Computed values

Within PBEsol, CsLuS2 (No. 166) is found to have a Hill shear modulus of 29.81 GPa, a Young's modulus (Voigt–Reuss–Hill average) of 73.95 GPa, a single-crystal elastic constant C11 of 87.86 GPa, a single-crystal elastic constant C12 of 22.98 GPa, a single-crystal elastic constant C13 of 26.57 GPa and a single-crystal elastic constant C33 of 100.8 GPa.

Within PBE, the NbW2CN2(100) surface (No. 5) (film thickness 9.1 Å) (remark: doubtful: it includes the strain energy of another functional's geometry) is found to have a surface energy σ of 2.96 J/m².

Within SevenNet-0 (machine-learned potential), the (001) surface of pyrite-type SnO2 (Pa-3) (5.2 Å film) is found to have a surface energy σ of 1.22 J/m².

the FeB-type titanium monosilicide(100) surface (No. 62) (film thickness 6.5 Å) was studied in PET-OMat-S (machine-learned potential), where its surface energy σ equals 2.28 J/m².

A two-dimensional crystal of GST124 (No. 160) (1 ML) was studied in LDA (remark: doubtful), where its electron affinity (EA) equals 4.48 eV.

The (110) surface of TaC (F-43m) (8.5 Å film) was studied in r2SCAN, where its average nearest-neighbor distance equals 2.034 Å, its film thickness measured between the outermost atomic centers equals 6.893 Å and its shortest nearest-neighbor distance equals 2.005 Å.

Within PBEsol, the Ti2ZrCN2(110) surface (No. 139) (film thickness 8.8 Å) is found to have a vacuum work function of 3.03 eV.

the GaAl2Sb3(11-20) surface (No. 156) (film thickness 8.8 Å) was studied in PBE, where its electron affinity (EA) equals 4.00 eV.

the BaPbS2(11-20) surface (No. 166) (film thickness 4.3 Å) was studied in PBEsol, where its VBM depth below vacuum equals 4.25 eV.

Within LDA, the (001) surface of LaTiGe2 (Cmcm) (10.4 Å film) is found to have a vacuum work function of 3.61 eV.

MgSiAsP (No. 24) was studied in LDA, where its conduction-band effective mass equals 0.32 m_e.

Within LDA, Ta substituting for Nb in NbWS2Se2 (P-6m2) (1 in 4) is found to have an average DOS within approximately ±0.4 eV of the Fermi level of 0.390 states/eV per atom.

Within PBEsol, a neutral S interstitial (S_i) in galena (lead sulfide) (No. 225) (32-atom supercell) is found to have a largest atomic shift in the host crystal of 0.958 Å.

Within PBEsol, a neutral Ge monovacancy (V_Ge) (next to 1 Ge and 3 Sn) in Sn3Ge3Si4 (No. 8) (30-atom supercell, elemental reference states) (remark: doubtful: it includes the strain energy of another functional's geometry) is found to have a defect formation energy of 1.60 eV.

Within MACE-MPA-0+D3(BJ) (machine-learned potential), a neutral O vacancy in L-SbOF (Pnma) (24-atom cell, from the pure elements) is found to have a defect formation energy of 4.17 eV.

Within PET-MAD-S 1.6+D3(BJ) (machine-learned potential), antimony phosphide (No. 4) (remark: doubtful: it relaxed to a cell whose proportions differ from the given one's by over 8%) is found to have an atomic volume of 24.7 Å^3/atom.

Within HSEsol, 4H-Ge (P63/mmc) is found to have a calculated max. energy gap near E_F of 0.589 eV and a calculated energy gap between occupied and unoccupied states of 0.589 eV.

The (110) surface of ZrTiSi4 (C2/m) (10.5 Å film) was studied in LDA, where its average DOS within approximately ±0.2 eV of the Fermi level equals 0.424 states/eV per atom.

Within r2SCAN, a two-dimensional crystal of Hf2ZrTiS8 is found to have a ΔE_mix vs. isostructural 2D Hf3TiS8 and 2D Zr3TiS8 of 0.686 meV atom⁻¹.

Within PBE0@PBE, the SnGeSSe(11-20) surface (No. 160) (film thickness 6.0 Å) is found to have a VBM depth below vacuum of 5.60 eV.

A (11-20) thin film of In2PSb (thickness ≈ 8 Å, indices referred to the ordered cell, As substituted for the outermost P) was studied in r2SCAN (remark: doubtful), where its average DOS within approximately ±0.2 eV of the Fermi level equals 0.481 states/eV per atom.

Within revTPSS, a neutral W-on-Ta antisite defect (W_Ta) in TaWN2 (No. 156) (referenced to the elemental phases, 36 atoms per supercell, biaxial ε_∥ = -1.2% in (0001)) (remark: doubtful: it includes the strain energy of another functional's geometry) is found to have a defect formation energy of 1.87 eV.

BaAl4 (I4/mmm) was studied in PBEsol, where its average DOS within approximately ±0.2 eV of the Fermi level equals 0.268 states/eV per atom.

Within PBEsol, In2Ga2P3As (No. 160) is found to have a lattice constant a of 4.035 Å and a unit cell dimension c of 39.77 Å.